First-principles data

## clean silicon (100) surface with p(2×2) dimer buckling, band of the antisymmetric deformation of CH3 bonded to C (mixed with the antisymmetric deformation of CH3 bonded to N; scissor of CH2 bonded to C and N; 8 modes per cell) at the reacting site after the step Hf(NEtMe)4 → Hf(NEtMe)3* + NEtMe*, 1.2 nm² cell
rev-vdW-DF2 results
remark: the product may have lower forms
intensity-weighted average harmonic wavenumber: 1439 cm-1

## amorphous SiO2 with 2.1 OSiMe3 and 2.1 OH per nm², band of the symmetric C-H stretch of CH3 bonded to Si (9 modes per cell), 1.5 nm² cell
DFT (PBEsol) results
remark: such values missed their lab check in r2SCAN+rVV10; one small patch, and a learned potential made the glass
intensity-weighted average harmonic wavenumber: 2950 cm-1

## HfO<sub>2</sub> (hafnium oxide) [Pca2<sub>1</sub>], C-Ti pair (CO–TiHf), charge -2, at a 4-fold site of O, C1 symmetry, local vibrational mode: the only one, mainly a stretch of Ti-C
PBEsol at r2SCAN's lattice results
remark: its lab check passed, but had no case like this
mode frequency (harmonic): 867 cm-1

## β-Si3N4(0001) with 6.0 NH2 and 6.0 NH per nm², band of the bend of CH bonded to two C and Hf (the 5th highest in wavenumber of 5 such; 5 modes per cell) at the reacting site after the step N-H* + Hf(MeCp)2Me(OMe) → N-Hf(MeCp)2(OMe)* + CH4, 1.5 nm² cell
r2SCAN+rVV10 results
remark: such values missed their lab check in r2SCAN+rVV10; the product may have lower forms
intensity-weighted average harmonic wavenumber: 815 cm-1
harmonic frequency with H replaced by D: 633 cm-1